Computed values

At the SevenNet-0 (machine-learned potential) level, HfZrTiN$_3$ (P3m1) (ε$_{biax}$ = +2.25% in the (0001) plane) shows a strain energy per atom of 11.40 meV/atom and an avg. in-plane stress (+ = tension) of 7.297 GPa.
At the GGA-PBEsol level, delafossite AgAlO$_2$ (R$\bar{3}$m) (-3.6% uniaxial deformation along [0001]) (remark: doubtful) shows a strain energy per atom of 22.61 meV/atom.
At the PET-OMAD-S (machine-learned potential) level, Y5Pb3 (P63/mcm) (+3% biaxial strain in the (10-10) plane, other dimensions held) shows a strain energy per atom of 19.48 meV/atom and an avg. in-plane stress (+ = tension) of 3.410 GPa.
According to GGA-PBE, ordered NaTa$_{0.5}$Nb$_{0.5}$O$_3$ (P4/mmm) (ε$_{biax}$ = -1% in the (001) plane) has a strain energy per atom of 3.957 meV/atom and an avg. in-plane stress (+ = tension) of -4.967 GPa.
According to PBE+D3(BJ), WSSe (P-3m1) (+1.2% uniaxial strain along [1-100]) has a strain energy per atom of 1.659 meV/atom and a uniaxial stress σ (positive in tension) of 2.516 GPa.
At the rigid-ion Morse (force field) level, TiGeO$_4$ (Cmmm) (ε$_{biax}$ = +1.6% in the (001) plane) shows a strain energy per atom of 6.812 meV/atom and an avg. in-plane stress (+ = tension) of 6.623 GPa.
At the PET-OMat-S (machine-learned potential) level, galena (PbS) (Fm-3m) (+1.5% uniaxial strain along [001]) shows a strain energy per atom of 2.031 meV/atom and a uniaxial stress σ (positive in tension) of 1.569 GPa.
According to SevenNet-l3i5 (machine-learned potential), B2 CoFe (Pm-3m) (+0.8% uniaxial strain along [001]) has a strain energy per atom of 0.022 meV/atom and a uniaxial stress σ (positive in tension) of 0.077 GPa.
According to SevenNet-0 (machine-learned potential), Mn2STe (P21/m) (-0.8% uniaxial strain along [001]) has a strain energy per atom of 0.242 meV/atom and a uniaxial stress σ (positive in tension) of -0.481 GPa.
According to PET-OMat-S (machine-learned potential), VSn$_2$ (P6$_4$22) (+3.6% uniaxial deformation along [0001]) has a strain energy per atom of 9.883 meV/atom and a uniaxial stress σ (positive in tension) of 4.485 GPa.
At the GGA-PBE level, ordered Sn$_{0.5}$Si$_{0.5}$Ge$_2$Pb (Amm2) (ε$_{biax}$ = +0.75% in the (010) plane) shows a strain energy per atom of 0.943 meV/atom and an avg. in-plane stress (+ = tension) of 0.672 GPa.
At the LDA level, InAlO3 (R3) (+0.75% biaxial strain in the (0001) plane) shows a strain energy per atom of 1.735 meV/atom and an avg. in-plane stress (+ = tension) of 3.430 GPa.
At the GGA-PBEsol level, YRu$_3$Si$_2$ (P6/mmm) (ε$_{biax}$ = -1.5% in the (10$\bar{1}$0) plane) shows a strain energy per atom of 7.556 meV/atom and an avg. in-plane stress (+ = tension) of -5.246 GPa.
According to PET-OMat-S (machine-learned potential), In$_2$GaP$_3$ (P3m1) (under biaxial strain of +1.5% in the (0001) plane, other dimensions fixed) has a strain energy per atom of 5.025 meV/atom and an avg. in-plane stress (+ = tension) of 2.114 GPa.
At the PET-OMat-S (machine-learned potential) level, LiCuO$_2$ (P3m1) (under +3.6% shear between [11$\bar{2}$0] and [0001]) shows a strain energy per atom of 0.449 meV/atom and a shear component of the stress tensor of 0.532 GPa.
According to MACE-MPA-0+D3(BJ) (machine-learned potential), In4TeSeS2 (P3m1) (+3% biaxial strain in the (0001) plane, other dimensions held) has a strain energy per atom of 12.96 meV/atom and an avg. in-plane stress (+ = tension) of 2.155 GPa.